Simulation summary

| Compound | Space group | Case | Functional | Remark | Electron effective mass m* [m_0] | measured |
|---|---|---|---|---|---|---|
| wurtzite AlN | P63mc | +1% biaxial strain in the (10-10) plane, other dimensions held | PBE+D4 | - | 0.30 | - |
| B6P (boron subphosphide) | R-3m | - | r2SCAN | - | 0.36 | - |
| elpasolite Cs2NaYBr6 | Fm-3m | - | r2SCAN | doubtful | 1.33 | - |
| ordered CsI0.25Br0.75 | Im-3m | - | PBE | - | 0.31 | - |
| Al1 B1 N2 | P-4m2 | - | PBE | - | 0.41 | - |
| beta-cristobalite silicon dioxide | I-42d | at 8 GPa | PBE+D3 | - | 0.49 | SiO2 (amorphous): electron mass 0.5 m_e (film, tunnelling effective mass, thermally grown thin oxide, Fowler-Nordheim tunnelling) |
| MgZnO2 | P-4m2 | -1% biaxial strain in the (100) plane | PBEsol | - | 0.26 | - |
| B1 calcium sulphide | - | +2% uniaxial strain along [001], other dimensions held | WC | doubtful | 0.41 | - |
| ordered Li2Se0.25S0.75 | Pm-3m | - | r²SCAN+rVV10 | - | 0.39 | - |
| InP (indium(III) phosphide) | - | +1.5% biaxial strain in the (001) plane, other dimensions held | GLLB-SC | - | 0.07 | unstrained InP (zincblende, F-43m): electron mass 0.077 m_e (300 K) |
| C2 Hf1 Si1 | P3m1 | -0.8% biaxial strain in the (0001) plane | PBEsol | - | 0.36 | - |
| antifluorite Li2Se | Fm-3m | +1.5% biaxial strain in the (001) plane | LDA+SOC | - | 0.38 | - |
| sphalerite (zinc(II) sulfide) | - | +1% uniaxial strain along [110] | PBE+D3 | - | 0.18 | unstrained ZnS (zincblende, F-43m): electron mass 0.34 m_e (average mass at zone centre) |
| GeC (germanium carbide) | R-3m | - | GFN1-xTB (tight binding) | - | 0.15 | - |
| hexagonal Na3Sb | P63/mmc | -1% biaxial strain in the (0001) plane | r2SCAN | - | 0.12 | - |
| rutile magnesium fluoride | P4_2/mnm | -2% uniaxial strain along [001] | PBE | - | 0.53 | - |